tetragonal Tm3ScV4Ge4 [P4mm]
functional: DFT (r2SCAN)
mass density: 7.55 g/cm³
signed distance to the hull of all other phases (positive above): 4 meV/atom
density of states at the Fermi level: 0.34 per eV per atom

monoclinic FeSc2TaS6 [P21/m]
functional: r2SCAN+rVV10
mass density: 4.41 g/cm³
signed distance to the hull of all other phases (positive above): 63 meV/atom
cohesive energy: 5.55 eV atom⁻¹
density of states at the Fermi level: 0.13 per eV per atom

orthorhombic BaTi2PdAs4 [Cmcm]
functional: DFT (r2SCAN)
mass density: 6.20 g/cm³
signed distance to the hull of all other phases (positive above): 63 meV/atom
cohesive energy: 4.30 eV atom⁻¹
density of states at the Fermi level: 0.36 per eV per atom

monoclinic Ta4N [C2/c]
functional: DFT (r2SCAN)
mass density: 15.80 g/cm³
signed distance to the hull of all other phases (positive above): 38 meV/atom
cohesive energy: 7.91 eV atom⁻¹
density of states at the Fermi level: 0.45 per eV per atom

tetragonal Ta2RhZn [P4/mmm]
functional: DFT (r2SCAN)
mass density: 14.09 g/cm³
signed distance to the hull of all other phases (positive above): 158 meV/atom
cohesive energy: 5.94 eV atom⁻¹
density of states at the Fermi level: 0.77 per eV per atom

Ba2OsO3N [Immm]
functional: DFT (r2SCAN)
mass density: 8.24 g/cm³
signed distance to the hull of all other phases (positive above): 72 meV/atom
cohesive energy: 5.51 eV atom⁻¹
density of states at the Fermi level: 0.33 per eV per atom

tetragonal MgBeO2 [P41212]
functional: DFT (r2SCAN)
mass density: 2.91 g/cm³
signed distance to the hull of all other phases (positive above): 126 meV/atom
cohesive energy: 5.65 eV atom⁻¹

rhombohedral NaMnAlO3 [R3m]
functional: r2SCAN+U
mass density: 4.08 g/cm³
signed distance to the hull of all other phases (positive above): 92 meV/atom